First-principles data

Formula & Space group & Functional & Cell volume per atom [A^3/atom] \\
\hline
ZnInF6 & R-3 & DFT (r2SCAN) & 13.1 \\
CaSbAsO6 & P-31c & DFT (r2SCAN) & 12.4 \\
V3MnGa2C2 & P3m1 & DFT (r2SCAN) & 11.7 \\
BiPt2O6 & P-31m & DFT (r2SCAN) & 12.7 \\